Calculated properties

[r2SCAN] RbTbS₂ in R-3m (remark: 4f moments left out): magnetic moment per atom = 0.0 μB per atom